DFT results

RaBe2P2 [I4/mmm]
functional: PBEsol
remark: doubtful: the gap is so narrow that the bands may be inverted
directionally averaged hole effective mass (harmonic mean): 0.183 m0

Sn₄PtS₁₀ [C2/m], two-dimensional (2D) nanosheet, 2-layer-thick film
functional: r2SCAN+D3(BJ)
directionally averaged hole effective mass (harmonic mean): 0.626 m0

Li₉SbAs₂ [Immm]
functional: PBEsol
directionally averaged hole effective mass (harmonic mean): 0.319 m0
Hill-averaged shear modulus G_H: 31.11 GPa
Young's modulus (Voigt–Reuss–Hill average): 73.10 GPa
highest phonon frequency at q = 0 for the cell used in the calculation: 457.6 1/cm
ΔH_mix relative to Li₃Sb (Fm3̄m) and Li₃As (Fm3̄m): 7.715 meV/atom
Hill-averaged Poisson ratio: 0.175

In₃Al₂P₄Sb [R3m]
functional: r2SCAN
directionally averaged hole effective mass (harmonic mean): 0.267 m0

BaSr₃Zn₃F₁₄ [P31m]
functional: PBEsol
remark: doubtful
directionally averaged hole effective mass (harmonic mean): 6.185 m0

Li₂TiTeO₆ [R3]
functional: PBEsol
directionally averaged hole effective mass (harmonic mean): 3.313 m0

PbZrO₃ [R3̄]
functional: HSE06
remark: doubtful: it relaxed to a cell whose proportions differ from the given one's by over 8%
directionally averaged hole effective mass (harmonic mean): 0.676 m0

Ta2RuNiSn2 [I-42d]
functional: HSE12s
directionally averaged hole effective mass (harmonic mean): 0.581 m0
Hill-averaged shear modulus G_H: 86.08 GPa
Young's modulus (Voigt–Reuss–Hill average): 222.8 GPa
elastic stiffness c11: 296.8 GPa
elastic stiffness c12: 123.0 GPa
elastic stiffness c13: 122.5 GPa

Ba₂PN₃ [P1̄]
functional: r2SCAN+D3(BJ)-ATM+SOC
remark: doubtful
directionally averaged hole effective mass (harmonic mean): 1.730 m0

Ba₃TaN₃ [Cmcm]
functional: SG4
directionally averaged hole effective mass (harmonic mean): 0.699 m0

Ga₃BP₄ [Pmm2]
functional: r2SCAN+D3(BJ)
directionally averaged hole effective mass (harmonic mean): 0.242 m0

TiP₂O₆F₂ [P3̄m1], two-dimensional (2D) nanosheet, 3-layer-thick film
functional: mTASK
directionally averaged hole effective mass (harmonic mean): 1.306 m0

ThTlAuSeS₂ [Cmcm]
functional: WC
directionally averaged hole effective mass (harmonic mean): 0.708 m0

Na₆TeSeH₂ [Fm3̄m]
functional: PBEsol
directionally averaged hole effective mass (harmonic mean): 0.930 m0
Hill-averaged shear modulus G_H: 20.62 GPa
Young's modulus (Voigt–Reuss–Hill average): 49.36 GPa
highest phonon frequency at q = 0 for the cell used in the calculation: 806.4 1/cm
ΔH_mix relative to Na₃TeH (Pm3̄m) and Na₃SeH (Pm3̄m): 6.828 meV/atom
Hill-averaged Poisson ratio: 0.197

Cs2SeTe2 [Cmc21]
functional: PBEsol
remark: doubtful: the gap is so narrow that the bands may be inverted
directionally averaged hole effective mass (harmonic mean): 0.250 m0

Be₃Zn₂CdSe₃Te₃ [P31m]
functional: TASK
directionally averaged hole effective mass (harmonic mean): 0.392 m0